DFT results

Within MS2, a neutral C vacancy (next to 4 Si) in GeSi2C2Sn [P3m1] (24-atom cell, from the pure elements) (remark: doubtful: it includes the strain energy of another functional's geometry) is found to have a formation energy of -0.53 eV.
Within PET-OMat-S (machine-learned potential), Va_Nb^0 in ordered Ta0.5Nb0.5C [P3m1] (36 atoms per supercell, pure elements as reference) is found to have a formation energy of 4.92 eV.
Within MACE-MPA-0 (machine-learned potential), Va_Si^0 (site 4 of 10) in GeSi5 [Cm] (Ge-rich environment, 36 atoms per supercell) is found to have a formation energy of 2.20 eV.
Va_Te^0 (site 1 of 8) in ordered Hf0.5Ti0.5GeTe4 [Cm] (36 atoms per supercell, pure elements as reference) was studied in DFT-LDA (remark: doubtful: it includes the strain energy of another functional's geometry), where its formation energy equals 2.32 eV.
Within AM05, a neutral In vacancy (site 1 of 3) in In3GaO6 [R3] (40-atom cell, from the pure elements) (remark: doubtful: it includes the strain energy of another functional's geometry) is found to have a formation energy of 8.57 eV.
Va_Zn^0 in ZnO (Zn-rich environment, 36 atoms per supercell) was studied in MACE-MPA-0 (machine-learned potential), where its formation energy equals 4.25 eV.
Within r2SCAN+rVV10, Va_Mo^0 in TiMoS2Se2 [P3m1] (24 atoms per supercell, pure elements as reference) (remark: doubtful: it includes the strain energy of another functional's geometry) is found to have a formation energy of 5.63 eV.
A neutral Se-on-Sb antisite (next to 3 Se) in a sheet of BiSb3Se3Te3 (20-atom cell, from the pure elements) was studied in PBEsol+D3(BJ) (remark: doubtful: it includes the strain energy of another functional's geometry), where its formation energy equals 1.37 eV.
Within DFT (PBEsol), a neutral N vacancy (next to 4 Hf, 1 Nb and 1 Ti) in HfTiNbN3 [I4mm] (30-atom cell, from the pure elements) (remark: doubtful) is found to have a formation energy of 3.36 eV.
Within DFT (PBE), a neutral O vacancy (site 1 of 3) in ZrTi3O8 [C222] (36-atom cell, from the pure elements) is found to have a formation energy of 4.53 eV.
Va_Li^0 (next to 4 Al and 4 Li) in Li2PdAl [F-43m] (64 atoms per supercell, pure elements as reference) was studied in DFT (PBEsol) (remark: doubtful), where its formation energy equals 0.75 eV.
Within DFT-LDA, Sb_i^0 in ordered In0.5Ga0.5As0.5Sb0.5 [R3m] (28 atoms per supercell, pure elements as reference) (remark: doubtful: it includes the strain energy of another functional's geometry) is found to have a formation energy of 1.18 eV.
Within DFT (PBE), Li_i^0 in YSc2N3 [C2/m] (24 atoms per supercell, pure elements as reference) is found to have a formation energy of 2.42 eV.
Within DFT (PBE), a neutral P vacancy (site 2 of 3) in Al4P3As [R3m] (32-atom cell, from the pure elements) (remark: doubtful) is found to have a formation energy of 4.08 eV.
Within DFT (PBE), N_i^0 in HgIn [R-3m] (Hg-rich environment, 32 atoms per supercell) (remark: doubtful) is found to have a formation energy of 1.45 eV.
Within DFT (PBEsol), Va_Ga^0 (site 1 of 4) in ordered Ga0.8Al0.2As0.4Sb0.6 [R3m] (30 atoms per supercell, pure elements as reference) is found to have a formation energy of 2.68 eV.
Within DFT (PBE), Al_i^0 in ordered Ga0.2Al0.8As0.6Sb0.4 [Cm] (30 atoms per supercell, pure elements as reference) (remark: doubtful) is found to have a formation energy of 2.35 eV.
A neutral Ta vacancy (next to 4 Mo, 8 Ta and 2 W) in Ta3WMo2 [Amm2] (24-atom cell, from the pure elements) was studied in r2SCAN meta-GGA, where its formation energy equals 3.63 eV.
Within DFT (PBEsol), O_i^0 in A15 Mo3Si [Pm-3n] (Mo-rich environment, 32 atoms per supercell) is found to have a formation energy of 0.97 eV.
Within PET-OMat-S (machine-learned potential), Va_La^0 in LaCu2Ge2 [I4/mmm] (25 atoms per supercell, pure elements as reference) is found to have a formation energy of 4.15 eV.
Within optB88-vdW, a neutral S vacancy (next to 1 Hg and 3 Zn) in Hg2Zn2S3Se [P3m1] (32-atom cell, from the pure elements) is found to have a formation energy of 2.01 eV.
Within SCAN, H_i^0 in HfVN2 [P-6m2] (32 atoms per supercell, pure elements as reference) (remark: doubtful: it includes the strain energy of another functional's geometry) is found to have a formation energy of 0.37 eV.
Within DFT (PBEsol), Va_Y^0 (site 1 of 3) in Y3GaAlN5 [Cm] (30 atoms per supercell, pure elements as reference) is found to have a formation energy of 7.90 eV.
Within DFT (PBEsol), a neutral W-on-Hf antisite (site 2 of 2) in Hf2ZrW3N6 [P-6] (36-atom cell, from the pure elements) is found to have a formation energy of 4.00 eV.
A neutral Cu interstitial in fluorite CdF2 [Fm-3m] (24-atom cell, F-rich) was studied in r2SCAN+rVV10 (remark: doubtful: it includes the strain energy of another functional's geometry), where its formation energy equals 2.72 eV.
Ag_Mg^0 (site 2 of 2) in Mg2Ag3In3 [P-6m2] (24 atoms per supercell, pure elements as reference) was studied in MACE-MPA-0 (machine-learned potential), where its formation energy equals 0.38 eV.
Within PBE+D3, S_i^0 in ordered CdS0.5Se0.5 [P3m1] (36 atoms per supercell, pure elements as reference) (remark: doubtful: it includes the strain energy of another functional's geometry) is found to have a formation energy of 1.00 eV.
Within DFT-LDA, Ga_Al^0 (site 3 of 5) in GaAl5N6 [Cm] (36 atoms per supercell, pure elements as reference) (remark: doubtful: it includes the strain energy of another functional's geometry) is found to have a formation energy of 1.81 eV.
Li_i^0 in Ga2S2Se [Cc] (30 atoms per supercell, pure elements as reference) was studied in DFT (PBE) (remark: doubtful: it includes the strain energy of another functional's geometry), where its formation energy equals -0.46 eV.
Mo_S^0 (3-fold site) in MoS3 [Imma] (Mo-rich environment, 32 atoms per supercell) was studied in PET-MAD-S 1.6 (machine-learned potential), where its formation energy equals 0.61 eV.
Va_Ge^0 (next to 2 Ge and 2 Si) in ordered Si0.5Ge0.5 [Cm] (Ge-rich environment, 30 atoms per supercell) was studied in PET-MAD-S 1.6 (machine-learned potential), where its formation energy equals 3.51 eV.
Within DFT-LDA, Va_N^0 in Li3N [P6/mmm] (N-rich environment, 32 atoms per supercell) (remark: doubtful: it includes the strain energy of another functional's geometry) is found to have a formation energy of 3.24 eV.